Simulation summary

native oxide of tungsten, modeled as amorphous WO₃ with 4.1 OH per nm², bis(ethylcyclopentadienyl)ruthenium adsorbed on a full inhibitor layer of 3-hexyne (bound by hexyne + H* → C6H11*; 2.7 per nm²), supercell area of 1.46 nm² / transition-state theory on r2SCAN+rVV10 (remark: not checked against measurements; one patch of a glass that a learned potential made; with estimated vibrations) / log₁₀ of the Arrhenius prefactor for desorption of the intact molecule, in s⁻¹, at 250 °C 18.2
hydroxylated monoclinic ZrO2(-111), with 4.5 bridging OH per nm², carrying the product of O-H* + Mo(MeCp)(CO)2(NO) → O-Mo(CO)2(NO)* + MeCpH, H2 adsorbed, 1.33 nm² cell / transition-state theory on r2SCAN+rVV10 (remark: not checked against measurements; the reference surface relaxed to a lower form) / log₁₀ of the Arrhenius prefactor for desorption of the intact molecule, in s⁻¹, at 250 °C 12.0 / log10[k_des,mol (s⁻¹)] at 150 °C 12.2 / log10[k_des,mol (s⁻¹)] at 250 °C 12.2 / log10[k_des,mol (s⁻¹)] at 350 °C 12.2 / log10[k_des,mol (s⁻¹)] at 450 °C 12.1
TiN(111) with a full O overlayer on the next-layer N sites, a third of it H-terminated, carrying O-MoOCl₃* from MoOCl₄ + O-H* → O-MoOCl₃* + HCl, H2 adsorbed, supercell area of 0.93 nm² / transition-state theory on r2SCAN+rVV10 (remark: not checked against measurements; the precursor's own reaction is doubtful) / log₁₀ of the Arrhenius prefactor for desorption of the intact molecule, in s⁻¹, at 250 °C 12.7 / log10[k_des,mol (s⁻¹)] at 150 °C 12.8 / log10[k_des,mol (s⁻¹)] at 250 °C 12.8 / log10[k_des,mol (s⁻¹)] at 350 °C 12.8 / log10[k_des,mol (s⁻¹)] at 450 °C 12.7
bare C54-TiSi₂(001) slab, H2 adsorbed on a full inhibitor layer of acetylacetone (enol) (bound by Hacac → C5H7O2* + H*; 2.6 per nm²), supercell area of 1.57 nm² / transition-state theory on r2SCAN+rVV10 (remark: this method missed its lab check on layers' densities and losses; the slab has a lower form) / log₁₀ of the Arrhenius prefactor for desorption of the intact molecule, in s⁻¹, at 250 °C 11.9 / log10[k_des,mol (s⁻¹)] at 150 °C 12.3 / log10[k_des,mol (s⁻¹)] at 250 °C 12.2 / log10[k_des,mol (s⁻¹)] at 350 °C 12.1 / log10[k_des,mol (s⁻¹)] at 450 °C 12.1
pristine W(110), HfCl4 adsorbed on a full inhibitor layer of C6H6 (bound by C6H6 → C6H5* + ½ H2; 2.7 per nm²), supercell area of 1.48 nm² / transition-state theory on r2SCAN+rVV10 (remark: not checked against measurements; with estimated vibrations) / log₁₀ of the Arrhenius prefactor for desorption of the intact molecule, in s⁻¹, at 250 °C 18.3
amorphous MoO3 with 4.1 OH per nm² (a model of molybdenum's native oxide), carrying the product of O-H* + MoO2(acac)2 → O-MoO2(acac)* + Hacac, H2 adsorbed, supercell area of 1.46 nm² / transition-state theory on r2SCAN+rVV10 (remark: not checked against measurements; one patch of a glass that a learned potential made; the precursor's own reaction is doubtful) / log₁₀ of the Arrhenius prefactor for desorption of the intact molecule, in s⁻¹, at 250 °C 12.3 / log10[k_des,mol (s⁻¹)] at 150 °C 12.3 / log10[k_des,mol (s⁻¹)] at 250 °C 12.3 / log10[k_des,mol (s⁻¹)] at 350 °C 12.3 / log10[k_des,mol (s⁻¹)] at 450 °C 12.3
amorphous HfO2 with 6.7 OH per nm², HfCl4 adsorbed on a full inhibitor layer of acetylacetone (enol) (bound by Hacac + OH* → C5H7O2* + H2O; 3.3 per nm²), less one molecule per cell,, 1.19 nm² cell / transition-state theory on r2SCAN+rVV10 (remark: not checked against measurements; one patch of a glass that a learned potential made; with estimated vibrations) / log₁₀ of the Arrhenius prefactor for desorption of the intact molecule, in s⁻¹, at 250 °C 18.2
disordered RuO2 layer on Ru(0001), with 3.8 OH per nm² (a model of ruthenium's native oxide), carrying the product of MoCl5 → MoCl4* + Cl*, H2 adsorbed, supercell area of 1.57 nm² / transition-state theory on r2SCAN+rVV10 (remark: not checked against measurements; a structure isn't fully relaxed; one patch of a glass that a learned potential made; the precursor's own reaction is doubtful) / log₁₀ of the Arrhenius prefactor for desorption of the intact molecule, in s⁻¹, at 250 °C 12.5 / log10[k_des,mol (s⁻¹)] at 150 °C 12.9 / log10[k_des,mol (s⁻¹)] at 250 °C 12.9 / log10[k_des,mol (s⁻¹)] at 350 °C 12.8 / log10[k_des,mol (s⁻¹)] at 450 °C 12.7